First-principles data

* Zr3O3N2 (space group Cmc2_1, #36): r²SCAN density 5.09 g/cm³, energy above competing phases -12 meV/atom, cohesive energy 7.31 eV/atom
* CmSb12As11Te36 (space group Cm): r2SCAN+rVV10 density 6.24 g/cm³, energy above competing phases 28 meV/atom, cohesive energy 2.80 eV/atom
* Ta2O5 (space group C2/m, #12): r2SCAN+rVV10 density 7.63 g/cm³, cohesive energy 7.52 eV/atom; vs experimental value: Ta2O5 (rhombic): cohesive energy 7.1745 eV per atom (0 K); Ta2O5 (α, orthorhombic (low)): density 8.3 g/cm³
* In2WO6 (space group P42/mnm): LDA density 7.83 g/cm³, energy above competing phases 33 meV/atom
* TiFeIrGa (space group F-43m, #216): r2SCAN+rVV10 density 11.54 g/cm³, energy above competing phases 35 meV/atom, cohesive energy 5.73 eV/atom
* Zr6Ge2Si9P (space group P-1, #2): r²SCAN density 5.25 g/cm³, energy above competing phases 57 meV/atom, cohesive energy 5.51 eV/atom, states at Fermi level 0.20 per eV per atom
* KCa2Y2Mg2Co6Si6 (space group I4/mmm): r2SCAN+rVV10 density 4.05 g/cm³, energy above competing phases 47 meV/atom, cohesive energy 4.55 eV/atom, states at Fermi level 0.47 per eV per atom
* Ca3Al2Ge2 (space group Immm): r²SCAN density 3.05 g/cm³, cohesive energy 3.64 eV/atom, states at Fermi level 0.246 per eV per atom
* Ca4Ge2S3 (space group P6_3/mmc, #194): r2SCAN+rVV10 density 3.20 g/cm³, energy above competing phases 25 meV/atom, cohesive energy 4.74 eV/atom
* Pb2Bi2Cu2O4TeSe (space group Pmma, #51): r2SCAN+rVV10 density 9.10 g/cm³, energy above competing phases 24 meV/atom, cohesive energy 3.90 eV/atom
* Hf24Si7PoO64 (space group P-42m, #111): r²SCAN density 9.24 g/cm³, energy above competing phases 78 meV/atom, cohesive energy 7.35 eV/atom
* Mn3Nb8O16 (space group Cm, #8): r²SCAN density 5.90 g/cm³, energy above competing phases 43 meV/atom, cohesive energy 6.43 eV/atom, states at Fermi level 0.09 per eV per atom
* ThRe2N6 (space group C2/m, #12), nonmagnetic calculation: r2SCAN+rVV10 density 9.28 g/cm³, cohesive energy 6.08 eV/atom
* Ti2Cu12O (space group P-3, #147): r²SCAN density 8.33 g/cm³, energy above competing phases 63 meV/atom, cohesive energy 4.27 eV/atom, states at Fermi level 0.45 per eV per atom
* Au2TlSn2 (space group I4/mmm): r2SCAN+rVV10 density 10.87 g/cm³, energy above competing phases 91 meV/atom, cohesive energy 3.40 eV/atom, states at Fermi level 0.36 per eV per atom
* Sc9Os6Te2 (space group P4mm, #99): r²SCAN density 8.60 g/cm³, energy above competing phases 69 meV/atom, cohesive energy 5.84 eV/atom, states at Fermi level 0.56 per eV per atom
* Cd3TeS2 (space group P3m1): r2SCAN+rVV10 density 5.23 g/cm³, energy above competing phases 47 meV/atom, cohesive energy 2.74 eV/atom
* La4CuAu2As8 (space group Cm): r²SCAN density 7.62 g/cm³, energy above competing phases 38 meV/atom, cohesive energy 4.27 eV/atom, states at Fermi level 0.50 per eV per atom
* RaIrO3 (space group Pnma, #62): r²SCAN density 9.99 g/cm³, energy above competing phases -23 meV/atom, cohesive energy 5.20 eV/atom, states at Fermi level 0.54 per eV per atom
* FeNiSiP5 (space group C2/m, #12): r²SCAN density 4.19 g/cm³, cohesive energy 4.17 eV/atom
* Al2Te2Se (space group Cc, #9): r2SCAN+rVV10 density 4.12 g/cm³, energy above competing phases 13 meV/atom, cohesive energy 3.71 eV/atom
* Ti5Fe2Ru8Sn2Si3 (space group Cm): r2SCAN+rVV10 density 9.03 g/cm³, cohesive energy 6.18 eV/atom
* CuAlP2Se6 (space group R3, #146): r²SCAN density 4.29 g/cm³, energy above competing phases -6 meV/atom, cohesive energy 3.31 eV/atom
* KMnSe2 (space group I-42d, #122): r²SCAN density 3.74 g/cm³, cohesive energy 3.29 eV/atom, states at Fermi level 0.374 per eV per atom